We ran SevenNet-l3i5 (machine-learned potential) on Ag$_2$Sb$_2$TeSe$_3$ (I4/mmm) (remark: doubtful: the cell and its end members may not have kept one structure) and found that its energy of mixing ΔE$_{mix}$ (reference states: AgSbTe$_2$ and AgSbSe$_2$, both in space group P4/mmm) is -3.032 meV atom⁻¹.